Calculated properties

formula, case, functional, remark, nuclear quadrupole coupling constant C_Q of ¹⁷O [MHz], electric-field-gradient (EFG) asymmetry η
amorphous InGaZnO4 generated with a cooling rate of 3 K/ps, "O atom (bonded to 3 In and 1 Ga; 3.91 Å from the defect) at an O vacancy holding one H (charge -1; as H on metal; the missing O was bonded to 3 In; nearest metals In at 1.6 Å, In at 2.1 Å, In at 2.2 Å, Ga at 2.9 Å and Ga at 3.5 Å)", r²SCAN, "such values missed their lab check; a learned potential made the glass; metals trap two of the electrons, and in HSE06 such forms are almost never as stable as charge +1", -1.87, 0.59